orthorhombic Ca2Pt3Ge5 (Ibam, orthorhombic) / DFT-r2SCAN / DOS at EF with SOC: 0.32 per eV per atom